Calculated properties

With r2SCAN+rVV10, we obtain for a single Ir adatom on Ir(111) with a quarter monolayer of Cl (remark: this method missed its lab check on metal adatoms; the adatom is metastable, as it's lower once it enters or rearranges the surface; the slab's magnetism may be an artefact; the added element's arrangement is assumed) an adsorption energy relative to the free atom (negative = bound) of -6.200 eV.